compound & symmetry & system & method & result \\
\hline
In$_2$PtRhBa & P4/nmm & neutral vacancy on the Ba sublattice (VBa), supercell size: 30 atoms & GGA-PBEsol & density of states N(E) averaged over approximately E$_F$ ± 0.4 eV 0.485 states/eV per atom \\
Pd$_4$HfTe$_5$Se$_5$ & P3m1 & neutral vacancy on the Te sublattice (VTe) (site 3 of 5), supercell size: 45 atoms & rMGGAC & density of states N(E) averaged over approximately E$_F$ ± 0.4 eV 0.368 states/eV per atom \\
FeCeSi & P4/nmm & - & SCAN & density of states N(E) averaged over approximately E$_F$ ± 0.4 eV 1.173 states/eV per atom; spin polarization P close to the Fermi level 49.16 %; largest atomic spin magnetic moment 0.546 Bohr magnetons \\
La3Pd & Cmcm & neutral La interstitial, 24-atom cell & HSE & density of states N(E) averaged over approximately E$_F$ ± 0.4 eV 0.959 states/eV per atom \\
Al$_6$Fe & Cmcm & Zn replacing Al (ZnAl) (site 2 of 3), 1 out of 24 & r²SCAN & density of states N(E) averaged over approximately E$_F$ ± 0.4 eV 0.296 states/eV per atom \\
Pd$_9$TaY$_2$ & P4/mmm & neutral vacancy on the Y sublattice (VY), supercell size: 24 atoms & HISS & density of states N(E) averaged over approximately E$_F$ ± 0.4 eV 0.266 states/eV per atom \\
Sc2BiO & P4/nmm & neutral O vacancy, 32-atom cell & r²SCAN & density of states N(E) averaged over approximately E$_F$ ± 0.4 eV 0.474 states/eV per atom \\
Al$_5$RuMo$_2$ & P4/mmm & neutral vacancy on the Ru sublattice (VRu), supercell size: 32 atoms & TPSS & density of states N(E) averaged over approximately E$_F$ ± 0.4 eV 0.645 states/eV per atom \\
Zn$_7$AgBa$_2$ & P$\bar{4}$m2 & Cd replacing Zn (CdZn) (site 3 of 5), 1 out of 28 & GGA-PBEsol & density of states N(E) averaged over approximately E$_F$ ± 0.4 eV 0.619 states/eV per atom \\
Pt$_3$La$_3$Ge & P$\bar{1}$ & - & HISS & density of states N(E) averaged over approximately E$_F$ ± 0.4 eV 0.585 states/eV per atom \\
Hf$_2$YN$_3$ & C2/m & C replacing N (CN) (site 1 of 2), 1 out of 15 & GGA-PBEsol & density of states N(E) averaged over approximately E$_F$ ± 0.4 eV 0.225 states/eV per atom \\
TaWVC$_3$ & P3m1 & Ti replacing vanadium (Ti$_\text{V}$), 1 out of 4 & LDA & density of states N(E) averaged over approximately E$_F$ ± 0.4 eV 0.442 states/eV per atom \\